DFT results

| formula | space group | system | functional | remark | result |
|---|---|---|---|---|---|
| amorphous HfO2 with 6.7 OH per nm² | - | I atom (bonded to C, and to Hf of the surface) of intact adsorbed EtI, coverage 0.84 per nm² | PBEsol ΔSCF on r2SCAN+rVV10 geometries | its lab check passed, but had no case like this; one small patch, and a learned potential made the glass | core-level I 3d5/2 binding energy (from the vacuum level of the adsorbate-free surface, calibrated to one measured line) 625.35 eV |
| a-In-Ga-O (cation ratio In:Ga = 3:1) | - | O atom (bonded to 4 In at 2.14 to 2.19 Å), defect-free quenched configuration #3 | DFT-r2SCAN | such values missed their lab check; a learned potential made the glass | quadrupole coupling C_Q of ¹⁷O -1.32 MHz; field-gradient asymmetry η 0.31 |
| bare Mo(110) | - | HfCl4 adsorbed on a full inhibitor layer of butanethiol (bound by BuSH → C4H9S* + ½ H2; 5.9 per nm²), 1.54 nm² cell | rev-vdW-DF2//r2SCAN+rVV10 | not checked against measurements | molecular adsorption energy (negative if bound) -0.29 eV |
| zinc-blende GeSi | - | interstitial C (Cᵢ), an ordered alloy, charge +1, C2v symmetry, local vibrational mode: the 2nd highest of 4, mainly a stretch of Ge-C | DFT-r2SCAN | - | harmonic wavenumber 722 cm-1; harmonic wavenumber (64-site cell, one k-point) 714 cm-1; harmonic wavenumber (¹³C in place of ¹²C at the defect's C) 697 cm-1 |
| Cl on O's site in amorphous InGaZnO4 of low density (5.24 g/cm³) | - | mean over sites, Fermi level at the conduction band minimum, against ½Cl2 and ½O2 | DFT-r2SCAN | a learned potential made the glass; not checked against measurements; some of its traps are shallow in r2SCAN, and may ionise in a larger cell | formation energy (charge -1) 2.53 eV |
| a-InGaZnO (In:Ga:Zn = 3:1:2) | - | Zn atom (bonded to 4 O at 1.92 to 2.05 Å), defect-free quenched configuration #6 | DFT-r2SCAN | such values missed their lab check; a learned potential made the glass | quadrupole coupling C_Q of ⁶⁷Zn -17.7 MHz; field-gradient asymmetry η 0.56 |
| Rh(C2H4)2Cp adsorbed on Rh(111) precovered with 10.2 O per nm² | - | 1.57 nm² cell | r2SCAN+rVV10//rev-vdW-DF2 | the same calculation in rev-vdW-DF2 missed its lab check on clean surfaces; the slab's lower magnetic state isn't used | formation energy (against Rh(C2H4)2Cp(g)) -1.40 eV |
| decomposition of surface-bound CO to atomic C and O on the aluminum-terminated (110) facet of Al₃Ta | - | - | rev-vdW-DF2 | this method missed its lab check | activation barrier from the adsorbed reactant 0.78 eV; energy of the transition state relative to the gas-phase reactant -0.18 eV |
| an isolated pair of neutral Mn and Ag atoms | - | lowest electronic state found, classical scattering by the repulsive part of the potential, by centre-of-mass energy | scalar-relativistic ωB97M-V | not checked against measurements | momentum-transfer cross section (at 100 eV) 4.13 Å²; momentum-transfer cross section (at 300 eV) 2.52 Å²; momentum-transfer cross section (at 1000 eV) 1.39 Å²; momentum-transfer cross section (at 3000 eV) 0.744 Å² |
| hydroxylated alpha-Al₂O₃ (0001) carrying 15.3 × 10¹⁴ bridging OH/cm² | - | band of the bend of OH bonded to two Al and Hf (the higher in wavenumber of 2 such; 2 modes per cell) at the reacting site before the step O-H* + O-HfCl3* → (O)2HfCl2* + HCl (earlier: HfCl4 binds at O-H and loses Cl as HCl), slab model with a cell area of 1.4 nm² | DFT-PBEsol | not checked against measurements | infrared intensity (per cell, field normal to the surface) 100 km/mol |
| O vacancy with added NH near the interface of amorphous SiO₂ on amorphous InGaZnO₄ | - | at a depth of 3.3 Å in amorphous InGaZnO₄ from interface 1 | DFT-r2SCAN | one site in one model; a metastable level in HSE06; the glass itself may hold the carrier; the same calculation in HSE06 missed its lab check | transition level above valence band of amorphous InGaZnO4 (+1/0) 0.29 eV |
| disilicon dinitride oxide (Si₂N₂O) | Cmc2₁ | O-site vacancy (V_O), charge 0, atom: N with 3 Si at 1.73 to 1.76 Å, 2.5 Å from the defect | PBEsol ΔSCF on r2SCAN geometries | such values missed their lab check | core-level N 1s binding-energy shift (relative to the perfect crystal) -0.05 eV |
| GaN with 25% cation-site Sc doping in the layered-hexagonal (h-BN-type) phase, layers held planar | - | in-plane lattice fixed to that of wurtzite (0001) at -1% biaxial strain, one Ga₃₆Sc₁₂N₄₈ special quasirandom structure | r2SCAN+rVV10 | - | volume per cation site 22.62 Å³; c/a ratio 1.544; mean in-plane stress (positive if tensile) -25.4 GPa |
| hafnium silicate (HfSiO₄) | I4₁/amd | H-B pair (Hᵢ–B_Si), lowest-energy configuration for each charge state | DD-r2SCAN | not checked against measurements | lowest principal value of the elastic dipole (positive if it expands the crystal) (charge 0) -10.1 eV; middle principal value of the elastic dipole (positive if it expands the crystal) (charge 0) -6.4 eV; highest principal value of the elastic dipole (positive if it expands the crystal) (charge 0) 3.7 eV |
| Cu2O(100) with 5.6 bridging OH per nm² (a model of copper's native oxide) | - | reaction Ru(EtCp)2 → Ru(EtCp)* + EtCp* (Ru(EtCp)2 = bis(ethylcyclopentadienyl)ruthenium), 1.43 nm² cell, gas at 10 Pa | transition-state theory on optB88-vdW//r2SCAN+rVV10 | r2SCAN+rVV10 missed its lab check on sticking probabilities; the saddle may be that of another motion; with estimated vibrations | log10 of the rate constant of the reaction from the adsorbed state in s⁻¹ (250 °C) -17.5 |
| amorphous In-Zn oxide (In:Zn = 1:2) | - | Zn atom (bonded to 4 O at 1.91 to 2.02 Å) (the higher in coupling of 2 such), defect-free, quenched sample 1 | r2SCAN with semicore states | such values missed their lab check; a learned potential made the glass | quadrupole coupling C_Q of ⁶⁷Zn 31.7 MHz |
| polar o-phase HfO₂ (Pca2_1) doped with Sc on 6.25% of cation sites, with 1.56% of the O sites vacant for charge compensation and a further 1.56% vacant uncompensated | - | 0 GPa, Hf₃₀Sc₂O₆₂ quasirandom supercell, single configuration, single domain, 1-axis on the long axis, 3-axis on the polarization vector as defined from cubic fluorite | DFT-PBEsol | not checked against measurements | elastic constant C44 83 GPa; elastic constant C55 85 GPa; elastic constant C66 119 GPa |
| molybdenum phosphide (MoP) | P6̄m2 | isolated [0001] nanowire with a diameter of 0.76 nm, made, periodic Mo₅P₅ cell of 10 atoms, current parallel to the wire, at 300 K | PBEsol on rescaled r2SCAN geometries | not checked against measurements; functionals differ widely on its moments | ballistic conductance 3.61 G₀; ballistic conductance per cross-sectional area 0.626 ×10¹⁵ S/m²; ratio to the bulk's ballistic conductance per area 0.826; ratio to the bulk's conductivity (at the same constant relaxation time) 0.538; share of the ballistic conductance in the majority spin channel 53 % |
| gas-phase dissociative electron attachment e⁻ + Te(NH2)(NEtMe) → Te(NH2)⁻ + NEtMe | - | - | r2SCAN-D4//ωB97X-D3(BJ) | not checked against measurements | thermochemical threshold energy at 0 K 0.09 eV |
| the Si adatom on Hf/Si-terminated C49 HfSi2(001) | - | ideal cut | RPBE + transition-state theory with r2SCAN vibrations | the same calculation in r2SCAN missed its lab check on pure metals' adatoms; this ideal face wouldn't be stable in equilibrium | log10 of the defect's own diffusion coefficient in cm²/s at 300 °C (along [100]) -6.7 |
| H atom transfer from adsorbed SiH₂Cl₂ to the Si-terminated Mo₅Si₃(110) surface, leaving SiHCl₂* | - | - | RPBE//rev-vdW-DF2 | the barrier may be too low, as DFT didn't follow the whole path; it probably has a faster way to split | activation barrier from the adsorbed reactant 0.00 eV; energy of the transition state relative to the gas-phase reactant -0.47 eV |
| CH₃CH(CH₃)NC(CH₃)NC(CH₂)CH₃* on Co/Si-terminated CoSi(100) | - | - | rev-vdW-DF2 | - | shortest bond from adsorbate C to surface Co 2.07 Å; shortest bond from adsorbate N to surface Si 1.78 Å; shortest bond from adsorbate N to surface Co 1.95 Å; longest C-C bond length within the adsorbate 1.53 Å; longest C-N bond length within the adsorbate 1.49 Å |
| Mg/W co-substituted wurtzite GaN with cation-site fractions of 37.5% Mg and 12.5% W | - | unstressed, disorder represented by a single Ga₂₄Mg₁₈W₆N₄₈ quasirandom cell | DFT-HSE06 | not checked against measurements | longitudinal sound speed along c at open circuit 5.94 km/s |
| MgO | Fm-3m | P on O's site, charge +1, spin 1, about D3d symmetry, nucleus: O with 6 Mg at 2.09 to 2.12 Å, 3.04 Å from the atom with the most spin, mean of 6 alike | DFT-HSE06 | - | isotropic ¹⁷O hyperfine coupling a -1.49 MHz; axial ¹⁷O hyperfine coupling b (A∥ = a + 2b) -1.56 MHz; quadrupole coupling eQVzz/h of ¹⁷O -0.75 MHz; field-gradient asymmetry η 0.66; net spin on the atom (in its Voronoi cell) 0.015 electrons; net p spin on the atom (in its PAW sphere) 0.013 electrons |
| gas-phase dissociation IrCp(C2H4) → IrCp + C2H4 | - | - | B2GP-PLYP-D3(BJ)//ωB97X-D3(BJ) | not checked against measurements | bond dissociation energy at 0 K 3.12 eV |
| R3m InGaZnO₄ with H substituted for 1.56% of the O atoms (7.7×10²⁰ cm⁻³) | - | crystal with Ga and Zn in separate layers, periodic array of neutral dopants, site beside 1 Ga and 3 Zn, at the undoped r2SCAN lattice, no spin-orbit coupling | DFT-r2SCAN | the same calculation in HSE06 missed its lab check | calculated change in the band gap on doping (between the host-like band edges) 0.156 eV |
| silicon (Si) | - | H-Pt pair (Hᵢ–Pt_Si), μ_tot(q = +1) = 0 μB, μ_tot(q = 0) = 1 μB | DD-r2SCAN | such values missed their lab check | vertical emission energy if radiative (electron capture at charge +1) 0.68 eV; vertical photoionization energy (electron release from charge 0) 0.97 eV; vertical emission energy if radiative (hole capture at charge 0) 0.18 eV; vertical photoionization energy (hole release from charge +1) 0.47 eV |
| the reaction SiCl3* → SiCl2* + Cl* on Sc/Si-terminated ScSi(010) (axes c < a < b) | - | - | rev-vdW-DF2 | not checked against measurements; the program warned about an electronic state | reaction energy (each species adsorbed separately) -1.28 eV |
| PSG with a 1:8 P:Si atomic ratio (modeled as Si₃₂P₄O₇₄) | - | reaction P-O + NH3 → P-NH2 + H-O of one molecule with one P-O bond, in the reaction product of one representative 1.56 Å bond between the attacked P, bound to 4 O, and the leaving O, bridging 1 P and 1 Si at 143° | r2SCAN+rVV10 | the glass is a bond-switching model | distance from the attacked P to the leaving O 3.12 Å; distance from the attacked P to the molecule's N 1.62 Å; distance from the molecule's N to the transferred H 3.94 Å; distance from the leaving O to the transferred H 0.99 Å |
| reaction MoCl5* + Si* → MoCl4* + SiCl* on Si-terminated tetragonal MoSi2(112) precovered with 16.9 Si per nm² | - | periodic surface cell of 1.24 square nanometres | r2SCAN+rVV10//rev-vdW-DF2 | the same calculation in rev-vdW-DF2 missed its lab check on clean surfaces' barriers; the surface itself rearranges; the layer rearranges into a lower form than its reference; the layer has a lower arrangement that the search missed | activation barrier from the separately adsorbed reactants 0.98 eV |
| α-cristobalite SiO₂(101), θ(F) = 4.9 nm⁻² | - | ligand transfer F* + BBr3 → Br* + BFBr2, which hands Br to a top Si atom (originally bonded to 3 O and 1 F), in-plane supercell area: 1.63 nm2 | r2SCAN+rVV10 | - | zero-point correction to the activation barrier (from the adsorbed state) -0.02 eV; zero-point correction to the transition-state energy (relative to the separated reactants) -0.01 eV; zero-point correction to the adsorption energy before reaction 0.01 eV; zero-point correction to the reaction energy (from the separated reactants to the separated products) 0.00 eV |
| 1 ML H(fcc)/Ru(0001) | - | C atom (in C6H18N3Sn; bonded to 3 H and N; one of 6 alike) of reacted Sn(NMe2)4 (split into C6H18N3Sn (on Ru) and C2H7N (with H from the slab, with no bond to the surface)), coverage 0.99 × 10¹⁴ cm⁻² | RPBE ΔSCF on r2SCAN+rVV10 geometries | not checked against measurements; other products may be lower; the hole is probably overscreened in this small cell; a charge-transfer final state, so the main line may lie higher | core-level C 1s binding-energy shift (relative to C bonded to 3 H and N in gaseous Sn(NMe2)4, after adding the adsorbate-free surface's work function) -0.60 eV |